Simulation summary

[PBEsol] CoAl in Pm-3m, in tension along [221], other stresses relaxed (remark: the same calculation in r2SCAN missed its lab check; in r2SCAN an instability sets in before the peak): ideal strength in tension (first peak of the true stress vs. strain curve) = 30.6 GPa
[r2SCAN] Mo in Im-3m, ordered alloy formed by replacing 1 out of every 16 Mo atoms with Ir, neutral Mo15Ir supercell, space group Pm-3m, uniaxial tension along [100], transverse stresses relaxed (remark: not checked against measurements; earlier instabilities weren't tested): ideal strength in tension (first peak of the true stress vs. strain curve) = 25.3 GPa, engineering tensile strain at peak stress = 12.5 %, Δσ_ideal/σ_ideal(pure host) = -19.8 %